{"formula": "a-InGaZnO (In:Ga:Zn = 2:2:1)", "case": "O atom (bonded to 2 In and 2 Zn at 1.92 to 2.13 Å), defect-free, melt-quenched sample 1", "xc": "r2SCAN with semicore states", "remark": "such values missed their lab check; a learned potential made the glass", "¹⁷O NMR quadrupolar coupling parameter C_Q [MHz]": 1.52}
{"formula": "reaction Mo((CH3)3CN)2(N(CH3)2)2* → Mo((CH3)3CN)2(N(CH3)2)* + N(CH3)2* on Mo(110) precovered with 9.1 O per nm²", "case": "surface cell area 1.75 nm²", "xc": "harmonic transition-state theory on optB88-vdW//rev-vdW-DF2", "remark": "the same calculation in rev-vdW-DF2 missed its lab check on clean surfaces' barriers; the layer rearranges into a higher form than its reference, and a lower one may exist; the saddle has no imaginary mode on a rigid slab; may be too fast, as any rise to the separated fragments isn't counted", "log10 k_fwd (s⁻¹) at 200 °C": 11.1, "log10 k_fwd (s⁻¹) at 300 °C": 11.6, "log10 k_fwd (s⁻¹) at 400 °C": 11.9}
{"formula": "the gas-phase reaction Y(dmp)3 → Y(dmp)2 + dmp", "case": "dmp: 3-dimethylaminopropyl", "xc": "PBE0-D3(BJ)", "remark": "not checked against measurements; the functionals disagree widely", "BDE at 298 K [kJ mol⁻¹]": 319.6, "ΔrS(298 K, 1 bar) [J/(mol K)]": 233}
{"formula": "HfI4 adsorbed on α-cristobalite SiO2(101) with 4.9 single silanols per nm²", "case": "coverage 0.61 per nm², intact", "xc": "ωB97M-V//r2SCAN+rVV10", "remark": "the same calculation in r2SCAN+rVV10 missed its lab check", "E_slab+ads − E_slab − E_ads,free [eV]": -1.17}
{"formula": "gas-phase ion-pair formation e⁻ + SnMe3(CH2SiMe3) → SnMe3⁻ + CH2SiMe3⁺ (rearranged) + e⁻", "xc": "ωB97M-V//ωB97X-D3(BJ)", "remark": "not checked against measurements", "thermodynamic threshold energy at 0 K [eV]": 7.83}
{"formula": "formation of cyclo[C(CH3)(Si)CHCHCHCH]* and H* from cyclo[C(CH3)(SiH)CHCHCHCH]* on the Si termination of PtSi(011) (lattice constants b < a < c)", "xc": "harmonic transition-state theory on RPBE//rev-vdW-DF2", "log10 k_fwd (s⁻¹) at 200 °C": 10.5, "log10 k_fwd (s⁻¹) at 300 °C": 11.0, "log10 k_fwd (s⁻¹) at 400 °C": 11.4, "log10 of the reverse rate coefficient in s⁻¹ per surface site at 300 °C, for unit coverages of the reacting species": 6.4}
{"formula": "GaN (10-10) surface, NH2:Ga = 1:1 and H:N = 1:1 in the top layer, NH2 on Ga and H on N", "case": "reaction N-H* + Hf(NMe2)4 → N-Hf(NMe2)3* + HNMe2 (first ligand exchange), 0.99 nm² surface cell", "xc": "transition-state theory on r2SCAN+rVV10", "remark": "this method missed its lab check on barriers", "log10[k(100 °C)/s⁻¹], starting from the adsorbed state": 4.7, "log10[k(200 °C)/s⁻¹], starting from the adsorbed state": 6.2, "log10[k(300 °C)/s⁻¹], starting from the adsorbed state": 7.2, "log10[k(400 °C)/s⁻¹], starting from the adsorbed state": 7.9}
{"formula": "CHCOH_ads on ruthenium (10-15)", "xc": "detailed balance with unit sticking on optB88-vdW//rev-vdW-DF2", "remark": "the same calculation in rev-vdW-DF2 missed its lab check on binding energies", "base-10 logarithm of the desorption rate constant in s⁻¹ at 200 °C": -20.7, "base-10 logarithm of the desorption rate constant in s⁻¹ at 300 °C": -13.9, "base-10 logarithm of the desorption rate constant in s⁻¹ at 400 °C": -9.2}
{"formula": "amorphous-phase InGaZnO4", "case": "O atom (bonded to 1 In and 2 Ga; 3.26 Å from the defect) at interstitial H (charge +1; as a hydroxyl; nearest metals In at 2.6 Å, Ga at 2.7 Å, Zn at 2.7 Å, Zn at 2.8 Å and Ga at 3.0 Å)", "xc": "r2SCAN", "remark": "not checked against measurements; a learned potential made the glass; without the cell's charged background, about 0.2 eV higher per unit of positive charge; with the core hole its sign may differ", "O 1s XPS binding energy shift (initial-state approximation) referenced to the mean of all O sites in the defect-free film [eV]": 0.59, "change in the atom's initial-state O 1s binding energy on introducing the defect [eV]": 0.16}
{"formula": "one Cl atom replacing one O atom in amorphous In-Ga-Zn oxide (In:Ga:Zn atomic ratio 3:1:1)", "case": "original O-site coordination: 1 Zn + 3 In at 2.07, 2.12, 2.16 and 2.22 Å, respectively", "xc": "HISS", "remark": "a learned potential made the glass; not checked against measurements; one site in one model; the ion has left its site, so it's more like an interstitial near a neutral vacancy", "E_CBM - E(−1/+1) [eV]": -0.90}
{"formula": "amorphous Ga-Zn-O with Ga:Zn = 1:1", "case": "O atom (bonded to 1 Ga and 2 Zn; to 1 Ga and 3 Zn without the defect; 2.66 Å from the defect) at interstitial H (charge +1; as a hydroxyl; nearest metals Ga at 2.4 Å, Ga at 2.6 Å, Zn at 2.6 Å, Zn at 2.6 Å and Zn at 2.6 Å)", "xc": "LAK on r2SCAN geometries", "remark": "such values missed their lab check; a learned potential made the glass; includes a lasting rearrangement of the glass", "¹⁷O NMR quadrupolar coupling parameter C_Q [MHz]": 4.73}
{"formula": "a-InGaZnO (In:Ga:Zn = 1:1:4)", "case": "O atom (bonded to 1 In, 1 Ga and 2 Zn; 3.23 Å from the defect) at an O vacancy holding two H (charge +2; as one H on metal and a hydroxyl; the missing O was bonded to 1 Ga and 2 Zn; nearest metals Ga at 1.8 Å, Zn at 1.9 Å, Zn at 2.9 Å, Ga at 3.3 Å and Zn at 3.4 Å)", "xc": "r2SCAN", "remark": "such values missed their lab check; a learned potential made the glass", "¹⁷O NMR quadrupolar coupling parameter C_Q [MHz]": -2.95, "η (EFG)": 0.52}
{"formula": "*BBB → *B2 + *B over Rh(111)", "xc": "rev-vdW-DF2", "B–B separation in the transition state of the bond undergoing scission [Å]": 2.15, "magnitude of the TS imaginary frequency with the slab atoms held fixed [cm⁻¹]": 253, "q_Bader(ads) at the TS [e]": 0.64, "ZPE difference between transition state and initial state [eV]": -0.03}
{"formula": "[La(C2H6O7P2)(H2O)6]⁺ in aqueous solution", "case": "square antiprismatic, singlet, ligand bound by 2 phosphoryl O, protonated at alcohol O and phosphoryl O ×2; ligand, in any protonation state: 1-hydroxyethane-1,1-diphosphonate", "xc": "ωB97M-V/SMD//B3LYP-D4 with no outer waters", "lowest Wiberg bond order from La to the ligand's phosphoryl O": 0.37, "highest Wiberg bond order from La to the ligand's phosphoryl O": 0.39, "lowest Wiberg index between lanthanum and an aqua ligand": 0.24, "highest WBI among the La–H2O bonds": 0.25}
{"formula": "interstitial H2 molecule in a-InGaO with In:Ga = 1:1", "case": "mean over positions adjacent to cavities, electron chemical potential at the CBM, measured from H2 gas", "xc": "r2SCAN", "remark": "a learned potential made the glass; not checked against measurements", "defect formation energy for undissociated H2 at charge 0 [eV]": 0.19}
{"formula": "Si3Ge:Ga (P-4m2, [Ga] = 7.5×10²⁰ cm⁻³, 2.08% of Si sites)", "case": "ordered alloy, periodic array of neutral dopants, site beside 2 Si and 2 Ge, at the undoped r2SCAN lattice, site symmetry mm2, no spin-orbit coupling", "xc": "LAK on r2SCAN geometries", "remark": "not checked against measurements; another form is close in energy, and other methods may prefer it", "energy of the conduction valley at 0.33 of the way from Γ to Z relative to the band edge (undoped host) [eV]": 0.156, "change on doping in the energy of the conduction valley at 0.33 of the way from Γ to Z relative to the band edge [eV]": 0.001}
{"formula": "BN", "sg": "F-43m", "case": "P on N's site at the coherent twin boundary on (111), a rotation twin, charge 0", "xc": "r2SCAN", "shortest interatomic distance from P at the site adjacent to the fault plane (closest site) [Å]": 1.769, "nearest-neighbor distance of P far from the fault [Å]": 1.767, "relaxation volume far from the fault [Å3]": 10.8}
{"formula": "NiSi (MnP-type) (001) plane, Si-terminated, no roughness or adsorbates", "case": "cut leaving the top layer 0.59 Å over a (Ni) layer, lateral cell area 103 Å²", "xc": "r2SCAN", "remark": "the bare face reconstructs in this cell", "outermost interlayer spacing change (+ expansion, − contraction) [%]": -33.1}
{"formula": "Bi diffusion in bulk fcc Cu", "xc": "RPBE", "remark": "the same calculation in r2SCAN missed its lab check", "activation energy for diffusion (including any defect formation energy) [eV]": 1.26}
{"formula": "O⁻ production by DEA to gas-phase VOF2 with VF2 as the neutral fragment", "xc": "ωB97M-V//ωB97X-D3(BJ)", "remark": "not checked against measurements; unsure, as CCSD(T) disagrees", "thermodynamic threshold energy at 0 K [eV]": 4.09}
{"formula": "Si-terminated IrSi(011) bearing an OH adlayer (axes b < a < c)", "case": "surface cell area 1.57 nm²", "xc": "rev-vdW-DF2", "remark": "not checked against measurements", "mean reaction energy per adsorbate for forming the adlayer from H2O(g) and H2(g), at 0.6 nm⁻² [eV]": -1.25, "mean reaction energy per adsorbate for forming the adlayer from H2O(g) and H2(g), at 2.5 nm⁻² [eV]": -1.28, "mean reaction energy per adsorbate for forming the adlayer from H2O(g) and H2(g), at 5.1 nm⁻² [eV]": -1.31, "mean reaction energy per adsorbate for forming the adlayer from H2O(g) and H2(g), at 5.7 nm⁻² [eV]": -1.17}
{"formula": "gas-phase reaction Pt(CH3)2(cod) → Pt(CH3)2 + cod", "case": "cod: 1,5-cyclooctadiene", "xc": "r2SCAN-D4//PBE0-D3(BJ)", "remark": "not checked against measurements", "ΔH_298K of reaction [kJ mol⁻¹]": 240.1}
{"formula": "PdAl", "sg": "P213", "case": "Al on Pd's site paired with interstitial Pd, lowest such form found", "xc": "r2SCAN + dilute-defect thermodynamics with r2SCAN vibrations", "remark": "not checked against measurements", "log10 of the equilibrium defect site fraction (per lattice site) at 400 °C, on-stoichiometry": -24.4, "log₁₀ of the thermal-equilibrium defect concentration per lattice site at 400 °C for an 0.2 at.% Al excess": -20.3, "log₁₀ of the thermal-equilibrium defect concentration per lattice site at 400 °C for an 0.2 at.% Pd excess": -28.5}
{"formula": "methylated silica glass (SiCOH) with three Si atoms per methyl group (simulation cell Si30C10O55H30)", "case": "one NH3 molecule, bottleneck geometry for a single cell: centre to nearest atom of the empty glass 1.92 Å, shortest guest–glass separation N···H 2.20 Å", "xc": "rev-vdW-DF2 on r2SCAN+rVV10 geometries", "remark": "not checked against measurements; the glass is a bond-switching model", "percolation barrier for permeation through the glass, measured from the free gas [eV]": -0.01, "bottleneck energy of the easiest diffusion path through the glass, relative to the most stable site [eV]": 0.32}
{"formula": "the gas-phase dissociative electron attachment e⁻ + ScOF → ScO + F⁻", "xc": "PBE0-D3(BJ)//ωB97X-D3(BJ)", "remark": "not checked against measurements", "thermodynamic threshold energy at 0 K [eV]": 2.68}
{"formula": "InAs (F-43m) with Zn replacing 3.7% of the In atoms (6.6×10²⁰ cm⁻³)", "case": "neutral dopants in a periodic supercell, lattice constants fixed at the undoped r2SCAN+rVV10 values, without SOC", "xc": "LAK on r2SCAN geometries", "remark": "the same calculation in HSE06 missed its lab check", "calculated shift in band-gap energy when the undoped host is given as many holes, balanced by a uniform negative background charge [eV]": 0.006, "optical bandgap increase of the undoped host with as many holes in a homogeneous neutralizing background [eV]": 0.387, "optical effective mass of the undoped host with the same number of holes in a jellium background [m0]": 0.497, "unscreened intraband plasma energy ħω_p of the undoped host cell charged with an equal number of holes in jellium [eV]": 1.35}
{"formula": "anatase cell of 16 TiO2 units with 1 Ba and 2 Ta occupying Ti positions", "case": "space group P1, fully optimized lattice, most stable atomic arrangement found, axes referred to ideal anatase with a ≤ b", "xc": "PBEsol", "remark": "not checked against measurements; includes local shifts around the defects", "average Ti polar off-centering along a [Å]": 0.018, "mean polar off-centring of titanium along the b axis [Å]": 0.010, "mean polar displacement Δ_Ti along c [Å]": 0.005}
{"formula": "amorphous HfO2 surface with an OH density of 6.7 nm⁻²", "case": "reaction O-H* + HfCp(NMe2)3 → O-Hf(C5H5)(NMe2)2* + HNMe2 (HfCp(NMe2)3 = (cyclopentadienyl)tris(dimethylamido)hafnium) at a full inhibitor layer of 2,2,6,6-tetramethyl-3,5-heptanedione (enol) (bound by Hthd + OH* → C11H19O2* + H2O; 1.7 per nm²), less one molecule per cell,, 1.19 nm² slab cell, gas phase at 10 Pa", "xc": "transition-state theory on HSE06-D3(BJ)//r2SCAN+rVV10", "remark": "not checked against measurements; one patch of a glass that a learned potential made; with estimated vibrations", "E_a(from adsorbed state, 250 °C) in the Arrhenius rate law [eV]": 0.21, "log10 of the first-order rate constant for reaction of the adsorbed species, in s⁻¹, at 250 °C": 9.0, "log10 k_r (reverse reaction, k_r in s⁻¹) at 250 °C": 10.5, "log10 of the reaction probability at 250 °C": 0.0}
{"formula": "a-InGaZnO (In:Ga:Zn = 4:2:3)", "case": "Zn atom (bonded to 4 O; 3.44 Å from the defect) at interstitial H (charge -1; as a hydroxyl; nearest metals Zn at 2.4 Å, Ga at 2.5 Å, Zn at 3.0 Å, In at 3.2 Å and Ga at 3.3 Å)", "xc": "r2SCAN", "remark": "such values missed their lab check; a learned potential made the glass; it may ionize in a larger cell; metals trap two of the electrons, and in HSE06 such forms are almost never as stable as charge +1; includes a lasting rearrangement of the glass", "⁶⁷Zn quadrupole coupling C_Q (eQV_zz/h) [MHz]": 26.9, "η (EFG)": 0.33}
{"formula": "a-InGaZnO (In:Ga:Zn = 1:1:2)", "case": "Zn atom (bonded to 4 O; 3.46 Å from the defect) at an O vacancy (charge 0; the missing O was bonded to 1 In, 1 Ga and 2 Zn; nearest metals Ga at 1.7 Å, Zn at 1.7 Å, In at 1.8 Å, Zn at 2.3 Å and In at 3.4 Å)", "xc": "LAK on r2SCAN geometries", "remark": "such values missed their lab check; a learned potential made the glass", "⁶⁷Zn quadrupole coupling C_Q (eQV_zz/h) [MHz]": 30.3}
{"formula": "amorphous Al2O3 surface with an OH density of 7.2 nm⁻²", "case": "reaction Mo(CO)6 → Mo(CO)5* + CO at a full inhibitor layer of pyridine (bound by pyridine → pyridine*; 0.9 per nm²), 1.11 nm² supercell", "xc": "ωB97M-V//r2SCAN+rVV10", "remark": "not checked against measurements; one patch of a glass that a learned potential made; the slab has a lower form", "ΔE‡ relative to the separated reactants [eV]": 0.19, "activation barrier relative to the adsorbed state [eV]": 1.14, "reaction energy before product desorption, relative to the separated reactants [eV]": -0.47, "overall reaction energy, separated reactants to separated products [eV]": -0.15}
{"formula": "the aqueous equilibrium [La(H2O)9]³⁺ + SO4²⁻ ⇌ [La(SO4)(H2O)7]⁺ + 2 H2O", "case": "ligand, in any protonation state: sulfate", "xc": "PBE0-D3(BJ)/SMD//B3LYP-D4 with no outer waters", "remark": "the same calculation in ωB97M-V/SMD missed its lab check; the method's mean absolute error on like measurements is 8.8 log units", "binding constant expressed as log10 K at 25 °C": 11.2}